Task: estimate the r2SCAN with HSE06 band edges result for the point defect N_O in potassium triniobate (KNb3O8) [Cmcm] (on the 4c site with fractional coordinates (0, 0.28, 0.25)).
Answer: transition level ε(1+/0) measured from the VBM 1.09 eV, transition level ε(1+/0) measured down from the CBM 3.03 eV, transition level ε(0/1−) measured from the VBM 1.55 eV and transition level ε(0/1−) measured down from the CBM 2.57 eV

Task: estimate the r2SCAN meta-GGA result for the (As_N–B_Ga) defect complex in α-gallium nitride.
Answer: transition level ε(2+/1+) measured from the VBM -0.22 eV and transition level ε(1+/0) measured from the VBM 0.23 eV

Q: What does HSE06 hybrid DFT give for the point defect V_P in AgIn2PSe2 [I-4m2] (remark: further charges may be stable)?
A: The transition level ε(1+/0) measured from the VBM is 0.85 eV and the transition level ε(1+/0) measured down from the CBM is 0.01 eV.

Task: estimate the HSE06 hybrid DFT result for the point defect F_O in ErMoO4Cl [C2/m] (Wyckoff 8j, x = 0.2, y = 0.31, z = 0.15) (remark: 4f levels left out).
Answer: transition level ε(1+/0) measured from the VBM 2.46 eV and transition level ε(1+/0) measured down from the CBM 1.29 eV

Q: What does r2SCAN with HSE06 band edges give for the point defect Pb_Bi in Bi25GaO39 [P1] (on the 1a site, fractional coordinates 0.25, 0.07, 0.58) (remark: further charges may be stable)?
A: The transition level ε(2+/0) measured from the VBM is 0.55 eV, the transition level ε(2+/0) measured down from the CBM is 2.88 eV, the transition level ε(0/1−) measured from the VBM is 0.61 eV and the transition level ε(0/1−) measured down from the CBM is 2.82 eV.

Task: estimate the r2SCAN with HSE06 band edges result for Ag on La's site in La3AgO6 [P2/m] (site 2n at 0.39 0.5 0.23) (remark: further charges may be stable).
Answer: transition level ε(0/1−) measured from the VBM 2.07 eV and transition level ε(0/1−) measured down from the CBM 0.40 eV

Task: estimate the HSE06 hybrid DFT result for the point defect F_Te in Ba3SnTeS4 [Cmcm].
Answer: transition level ε(1+/1−) measured from the VBM 1.60 eV and transition level ε(1+/1−) measured down from the CBM 1.16 eV

Q: What does r2SCAN with HSE06 band edges give for the point defect Li_Zn in zinc silicate-III [Pnma] (remark: further charges may be stable)?
A: The transition level ε(0/1−) measured from the VBM is 1.49 eV and the transition level ε(0/1−) measured down from the CBM is 3.22 eV.

Task: estimate the HSE06 hybrid DFT result for the point defect V_Ag in Ag2CdSiSe4 [I-42m].
Answer: transition level ε(0/1−) measured from the VBM 0.10 eV and transition level ε(0/1−) measured down from the CBM 1.30 eV

Q: What does r2SCAN with HSE06 band edges give for the point defect Nd_Ca in Ca3AlP3 [Pnma] (on the 4c site with fractional coordinates (0.07, 0.25, 0.1)) (remark: 4f levels left out)?
A: The transition level ε(1+/0) measured from the VBM is 1.54 eV and the transition level ε(1+/0) measured down from the CBM is 0.02 eV.

Q: What does HSE06 hybrid DFT give for the point defect Li_i in beta-vanadium pentoxide (remark: further charges may be stable)?
A: The transition level ε(1+/0) measured from the VBM is 2.50 eV and the transition level ε(1+/0) measured down from the CBM is 0.39 eV.

Task: estimate the HSE06 hybrid DFT result for interstitial Cu in vysotskite (PdS) [P42/m].
Answer: transition level ε(1+/0) measured from the VBM 0.83 eV and transition level ε(1+/0) measured down from the CBM 0.02 eV

Task: estimate the DD-RSH-CAM result for the point defect O_i in Sr4As2O [I4/mmm] (remark: further charges may be stable).
Answer: transition level ε(0/2−) measured from the VBM 1.03 eV and transition level ε(0/2−) measured down from the CBM 1.04 eV

Q: What does HSE06 hybrid DFT give for the point defect S_Cd in CdZn4S5 [P3m1] (on the 1a site, fractional coordinates 0, 0, 0) (remark: further charges may be stable)?
A: The transition level ε(2+/1+) measured from the VBM is 0.38 eV, the transition level ε(2+/1+) measured down from the CBM is 2.19 eV, the transition level ε(1+/0) measured from the VBM is 0.70 eV and the transition level ε(1+/0) measured down from the CBM is 1.86 eV.

Q: What does HSE06 hybrid DFT give for the point defect V_Ge in ilmenite-type zinc metagermanate?
A: The transition level ε(3−/4−) measured from the VBM is 2.74 eV and the transition level ε(3−/4−) measured down from the CBM is 1.68 eV.

Q: What does HSE06 hybrid DFT give for the point defect Zr_i in 1T-zirconium diselenide [P-3m1] (remark: further charges may be stable)?
A: The transition level ε(4+/3+) measured from the VBM is 0.82 eV, the transition level ε(4+/3+) measured down from the CBM is 0.14 eV, the transition level ε(3+/2+) measured from the VBM is 0.89 eV, the transition level ε(3+/2+) measured down from the CBM is 0.08 eV, the transition level ε(2+/1+) measured from the VBM is 0.93 eV and the transition level ε(2+/1+) measured down from the CBM is 0.04 eV.

Task: estimate the DD-RSH-CAM result for the point defect V_O in Ba2Mg(BO3)2 [R-3m].
Answer: transition level ε(1−/2−) measured from the VBM 6.77 eV and transition level ε(1−/2−) measured down from the CBM 1.70 eV

Q: What does HSE06 hybrid DFT give for the point defect O_F in BaZn(BO3)F [P-6] (remark: further charges may be stable)?
A: The transition level ε(1+/1−) measured from the VBM is 1.49 eV and the transition level ε(1+/1−) measured down from the CBM is 3.98 eV.

Task: estimate the r2SCAN with HSE06 band edges result for the point defect H_i in Li2Mg2(SO4)3 [Pbcn].
Answer: transition level ε(1+/1−) measured from the VBM 4.20 eV and transition level ε(1+/1−) measured down from the CBM 3.57 eV

Task: estimate the HSE06 hybrid DFT result for vanadium substituting for Mo in Rb2MoO2F4 [Ama2].
Answer: transition level ε(1+/0) measured from the VBM 1.95 eV, transition level ε(1+/0) measured down from the CBM 3.16 eV, transition level ε(0/1−) measured from the VBM 2.35 eV and transition level ε(0/1−) measured down from the CBM 2.77 eV

Q: What does HSE06 hybrid DFT give for interstitial H in CaAl2O4 [P21/c]?
A: The transition level ε(1+/1−) measured from the VBM is 4.42 eV and the transition level ε(1+/1−) measured down from the CBM is 1.84 eV.

Q: What does DD-RSH-CAM give for Si on Al's site in GaAl7O12 [R-3] (site 6c at 0 0 0.35) (remark: further charges may be stable)?
A: The transition level ε(1+/1−) measured from the VBM is 8.24 eV and the transition level ε(1+/1−) measured down from the CBM is 1.15 eV.

Task: estimate the HSE06 hybrid DFT result for the point defect N_O in RbZn2(HPO4)(PO4) [P-1] (2i site at (0.43, 0.7, 0.55)).
Answer: transition level ε(1+/0) measured from the VBM 0.40 eV, transition level ε(1+/0) measured down from the CBM 5.56 eV, transition level ε(0/1−) measured from the VBM 2.99 eV and transition level ε(0/1−) measured down from the CBM 2.97 eV

Q: What does r2SCAN with HSE06 band edges give for the point defect H_i in hafnium titanate (HfTiO4) [P-1] (remark: further charges may be stable)?
A: The transition level ε(1+/0) measured from the VBM is 4.04 eV and the transition level ε(1+/0) measured down from the CBM is 0.87 eV.